Q: What does optB88-vdW//rev-vdW-DF2 give for the decomposition of surface-bound BHCl$_2$ to surface-bound BCl$_2$ and hydrogen adatom on Ni(111) (remark: the same calculation in rev-vdW-DF2 missed its lab check)?
A: The forward activation barrier from the adsorbed reactant is 0.23 eV and the energy of the activated complex relative to the reactant in the gas phase is -1.20 eV.